Simulation summary

α-Al2O3 (space group R-3c), Hg on Al's site, net spin 0 μB at charge -1 and 1 μB at charge -2
functional: HSE06
(1-/2-) level relative to the valence band maximum: 7.35 eV
(1-/2-) level's depth below the conduction band minimum: 0.76 eV

antimonselite (antimony(III) selenide), interstitial Ru atom
functional: r²SCAN+rVV10 with HSE06 band edges
remark: a lower state may be missing; less sure for a partly filled d or f shell
(3+/2+) level relative to the valence band maximum: 0.36 eV
(3+/2+) level's depth below the conduction band minimum: 1.05 eV
(2+/2-) level relative to the valence band maximum: 0.98 eV
(2+/2-) level's depth below the conduction band minimum: 0.43 eV

HfZrO4 (space group Pc), C on O's site, on the O site with 2 Hf + 2 Zr neighbours at a mean 2.19 Å, net spin 1 μB at charge +3 and 0 μB at charge +2
functional: DD-r²SCAN
remark: it has rearranged away from the named sites
(3+/2+) level relative to the valence band maximum: 3.37 eV
(3+/2+) level's depth below the conduction band minimum: 2.96 eV

bixbyite scandium(III) oxide, complex formed by substitutional F on the O site and substitutional N on the O site, energetically preferred configuration in each charge state
functional: r2SCAN
remark: one charge would lose its carrier to a band; not checked against measurements
(0/1-) level relative to the valence band maximum: 4.70 eV
rate of change with pressure of E$_T$ − E$_V$ for the (0/-1) level: 20 meV/GPa
pressure dependence of the (0/-1) level depth below E$_C$, d(E$_C$ − E$_T$)/dP: -12 meV/GPa

rhombohedral bismuth(III) telluride, substitutional C on the Bi site
functional: HSE06
remark: spin-orbit coupling matters here, and is left out; a charge may not be stable; this method missed its lab check
(3+/1+) level relative to the valence band maximum: 0.06 eV
(0/1-) level relative to the valence band maximum: 0.75 eV
(0/1-) level's depth below the conduction band minimum: 0.11 eV

bixbyite indium sesquioxide (space group Ia$\bar{3}$), complex formed by substitutional Zn on the In site and an In vacancy, on In bonded to 6 O at 2.18 Å on average and In bonded to 6 O at 2.19 Å on average, magnetization 3 μB per cell at charge +1 and 2 μB per cell at charge 0
functional: r2SCAN
remark: the same atoms are lower as another defect; the spin is unsure; this method missed its lab check
(1+/0) level relative to the valence band maximum: 0.26 eV
(1+/0) level's depth below the conduction band minimum: 1.41 eV

monoclinic hafnium dioxide, complex formed by substitutional C on the O site and substitutional Si on the Hf site, 4-fold Hf-coordinated O site, mean distance 2.20 Å, total magnetic moment 1 μB for q = +1 and 0 μB for q = 0
functional: r2SCAN
remark: it has rearranged away from the named sites; one charge is never the lowest (negative U); this method missed its lab check
(1+/0) level relative to the valence band maximum: 2.80 eV
(1+/0) level's depth below the conduction band minimum: 1.78 eV

2H-molybdenum ditelluride (space group P6$_3$/mmc), interstitial Cr atom
functional: HSE06
remark: a lower state may be missing; less sure for a partly filled d or f shell; this method missed its lab check
(2+/0) level relative to the valence band maximum: 0.54 eV
(2+/0) level's depth below the conduction band minimum: 0.67 eV
(0/1-) level relative to the valence band maximum: 0.83 eV
(0/1-) level's depth below the conduction band minimum: 0.38 eV

4H-silicon carbide (space group P6$_3$mc), complex formed by a Si-on-C antisite and a C vacancy, C(k) and C(k) sites, total magnetization 1 μ_B (q = -1) and 0 μ_B (q = -2)
functional: HISS
remark: the same atoms are lower as another defect; it has rearranged away from the named sites; this method missed its lab check
(1-/2-) level relative to the valence band maximum: 3.07 eV
(1-/2-) level's depth below the conduction band minimum: 0.61 eV

α-quartz silicon dioxide (space group P3$_2$21), complex formed by substitutional Ga on the Si site and substitutional Zr on the Si site, net magnetization 1 μB (q = 0), 0 μB (q = -1)
functional: DD-r²SCAN
remark: the pair isn't bound at some charges
(0/1-) level relative to the valence band maximum: 3.46 eV
(0/1-) level's depth below the conduction band minimum: 7.12 eV

Al_W–V_Se complex in free-standing monolayer 2H-WSe$_2$
functional: rev-vdW-DF2
remark: such values missed their lab check
(1+/0) level relative to the valence band maximum: 0.01 eV
(1+/0) level's depth below the conduction band minimum: 1.59 eV
ε(+1/0) − E$_{vac}$: -5.30 eV
(0/1-) level relative to the valence band maximum: 0.85 eV
(0/1-) level's depth below the conduction band minimum: 0.75 eV
ε(0/-1) − E$_{vac}$: -4.46 eV

zirconium orthosilicate (space group I4$_1$/amd), complex formed by substitutional N on the O site and substitutional Y on the Zr site, energetically preferred configuration in each charge state
functional: HSE06
remark: the pair may not be bound; not checked against measurements
(1-/2-) level relative to the valence band maximum: 2.98 eV
rate of change with pressure of E$_T$ − E$_V$ for the (-1/-2) level: 9 meV/GPa
pressure dependence of the (-1/-2) level depth below E$_C$, d(E$_C$ − E$_T$)/dP: 18 meV/GPa

beta-silicon nitride, complex formed by substitutional Ge on the Si site and substitutional P on the Si site, net magnetization 1 μB (q = -2), 0 μB (q = -3)
functional: r2SCAN
remark: it has rearranged away from the named sites; one charge is never the lowest (negative U); the pair isn't bound at some charges; this method missed its lab check
(2-/3-) level relative to the valence band maximum: 4.05 eV
(2-/3-) level's depth below the conduction band minimum: 0.94 eV

ferroelectric orthorhombic zirconium oxide, interstitial Fe atom
functional: HSE06
remark: a lower state may be missing; less sure for a partly filled d or f shell; the host's gap may be too narrow; this method missed its lab check
(1-/2-) level relative to the valence band maximum: 5.12 eV
(1-/2-) level's depth below the conduction band minimum: 0.41 eV

Cr on W's site in free-standing monolayer WSSe (Janus 2H)
functional: r²SCAN+rVV10
remark: such values missed their lab check
(1+/0) level relative to the valence band maximum: -0.28 eV
(1+/0) level's depth below the conduction band minimum: 2.13 eV
ε(+1/0) − E$_{vac}$: -5.94 eV
(0/1-) level relative to the valence band maximum: 1.60 eV
(0/1-) level's depth below the conduction band minimum: 0.25 eV
ε(0/-1) − E$_{vac}$: -4.06 eV

MgZnO2 (space group Pmc21), interstitial Mo, an ordered alloy
functional: DD-RSH-CAM
remark: a lower state may be missing; less sure for a partly filled d or f shell; the host's gap may be too wide; this method missed its lab check
(3+/2+) level relative to the valence band maximum: 3.77 eV
(3+/2+) level's depth below the conduction band minimum: 1.96 eV

ordered Mg$_{0.5}$Zn$_{0.5}$Se (space group P$\bar{4}$m2), substitutional Sn on the Se site, ordered phase of the alloy
functional: G₀W₀@r²SCAN + r²SCAN+rVV10 relaxation energies
remark: the host's gap may be too narrow; not converged with the cell's size; not checked against measurements
(1+/0) level relative to the valence band maximum: 1.62 eV
(0/1-) level relative to the valence band maximum: 2.43 eV

ordered Mg$_{0.25}$Zn$_{0.75}$Se (space group P$\bar{4}$3m), substitutional Pt on the Zn site, ordered phase of the alloy
functional: r²SCAN with HSE06 band edges
remark: spin-orbit coupling matters here, and is left out; less sure for a partly filled d or f shell; the host's gap may be too narrow
(1+/0) level relative to the valence band maximum: 0.82 eV
(1+/0) level's depth below the conduction band minimum: 1.82 eV
(0/1-) level relative to the valence band maximum: 1.65 eV
(0/1-) level's depth below the conduction band minimum: 0.99 eV

hexagonal lanthanum(III) oxide (space group P$\bar{3}$m1), complex formed by substitutional Hf on the La site and substitutional Y on the La site, energetically preferred configuration in each charge state
functional: r2SCAN
remark: its two charges lie on unlike sites or axes; not checked against measurements
(1+/0) level relative to the valence band maximum: 4.09 eV
rate of change with pressure of E$_T$ − E$_V$ for the (+1/0) level: 25 meV/GPa
pressure dependence of the (+1/0) level depth below E$_C$, d(E$_C$ − E$_T$)/dP: -23 meV/GPa

wurtzite BeO (space group P63mc), interstitial Pd
functional: HSE06
remark: a lower state may be missing; less sure for a partly filled d or f shell; the host's gap may be too narrow; this method missed its lab check
(1+/0) level relative to the valence band maximum: 4.05 eV
(1+/0) level's depth below the conduction band minimum: 5.51 eV
(0/2-) level relative to the valence band maximum: 7.37 eV
(0/2-) level's depth below the conduction band minimum: 2.19 eV
(2-/4-) level relative to the valence band maximum: 9.01 eV
(2-/4-) level's depth below the conduction band minimum: 0.55 eV

IGZO (space group P2/m), complex formed by substitutional Al on the Zn site and an In vacancy, ordered cation arrangement, at the In site with 6 O nearest neighbours, mean distance 2.19 Å, net magnetization 1 μB in charge state +1 and 2 μB in charge state 0, metastable structure in charge state +1
functional: DD-r²SCAN
remark: the same atoms are lower as another defect; may be a broken-symmetry spin state; one charge is never the lowest (negative U); the spin is unsure
(1+/0) level relative to the valence band maximum: 1.22 eV
(1+/0) level's depth below the conduction band minimum: 2.87 eV

ordered In$_{0.5}$Al$_{0.5}$P (space group P$\bar{4}$m2), interstitial Co atom
functional: r²SCAN with HSE06 band edges
remark: a lower state may be missing; less sure for a partly filled d or f shell
(2+/1+) level relative to the valence band maximum: 0.34 eV
(2+/1+) level's depth below the conduction band minimum: 1.93 eV
(1+/0) level relative to the valence band maximum: 1.53 eV
(1+/0) level's depth below the conduction band minimum: 0.73 eV
(0/1-) level relative to the valence band maximum: 1.88 eV
(0/1-) level's depth below the conduction band minimum: 0.39 eV

ordered AlSb$_{0.75}$As$_{0.25}$ (space group P$\bar{4}$3m), substitutional Te on the Sb site, ordered phase of the alloy
functional: DD-RSH-CAM + a hydrogenic model with r²SCAN's band mass
remark: spin-orbit coupling matters here, and is left out; this method missed its lab check
(1+/0) level relative to the valence band maximum: 1.45 eV
(1+/0) level's depth below the conduction band minimum: 0.02 eV

tungstic oxide (space group P2$_1$/c), substitutional N on the O site, 4e site, 2-fold W coordination, ⟨d⟩ = 1.97 Å
functional: HSE06
remark: the carriers may be the host's own; a charge may not be stable; the host's gap is unsure; not checked against measurements
(6+/5+) level relative to the valence band maximum: 0.34 eV
(6+/5+) level's depth below the conduction band minimum: 2.83 eV

c-boron nitride, N-on-B antisite, net magnetization 0 μB (q = 0), 1 μB (q = -1)
functional: DD-r²SCAN
(0/1-) level relative to the valence band maximum: 5.08 eV
(0/1-) level's depth below the conduction band minimum: 1.60 eV

tetragonal perovskite barium titanium oxide, substitutional Sc on the Ba site
functional: HSE06 + a hydrogenic model with r²SCAN's band mass
remark: the perfect host is probably unstable at 0 K; less sure for a partly filled d or f shell; the host's gap is unsure; this method missed its lab check
(1+/0) level relative to the valence band maximum: 3.35 eV
(1+/0) level's depth below the conduction band minimum: 0.00 eV

ordered Ga$_{0.75}$Al$_{0.25}$P (space group P$\bar{4}$3m), substitutional Na on the Al site, ordered phase of the alloy
functional: DD-RSH-CAM
(0/1-) level relative to the valence band maximum: 0.57 eV
(0/1-) level's depth below the conduction band minimum: 1.80 eV
(1-/2-) level relative to the valence band maximum: 0.91 eV
(1-/2-) level's depth below the conduction band minimum: 1.47 eV

interstitial Rh in amorphous TiSi$_2$O$_6$, averaged over the lowest-energy site in each cell
functional: PBEsol on r²SCAN geometries
remark: not checked against measurements; a learned potential made the glass; this method may prefer other sites
(2+/1+) level relative to the valence band maximum: 1.28 eV
(1+/0) level relative to the valence band maximum: 2.18 eV

zinc-blende ZnSe (space group F-43m), Nb on Zn's site
functional: r²SCAN with HSE06 band edges
remark: less sure for a partly filled d or f shell; the host's gap may be too narrow
(2+/1+) level relative to the valence band maximum: 0.49 eV
(2+/1+) level's depth below the conduction band minimum: 1.93 eV
(1+/0) level relative to the valence band maximum: 2.23 eV
(1+/0) level's depth below the conduction band minimum: 0.19 eV

zinc-blende gallium(III) phosphide (space group F$\bar{4}$3m), substitutional Ir on the Ga site, net magnetization 0 μB (q = +2), 1 μB (q = +1)
functional: r2SCAN
remark: this method missed its lab check
(2+/1+) level relative to the valence band maximum: 0.09 eV
(2+/1+) level's depth below the conduction band minimum: 1.76 eV

tetragonal rutile stannic oxide, substitutional vanadium on the Sn site, net magnetization 1 μB (q = 0), 2 μB (q = -1)
functional: HISS
remark: this method missed its lab check
(0/1-) level relative to the valence band maximum: 2.89 eV
(0/1-) level's depth below the conduction band minimum: 1.16 eV

Ge4SeS3 (space group P-1), P on Se's site, an ordered alloy
functional: r²SCAN+rVV10 with HSE06 band edges
remark: may be too deep; only probably shallow; this method missed its lab check
(0/1-) level relative to the valence band maximum: 0.04 eV
(0/1-) level's depth below the conduction band minimum: 1.57 eV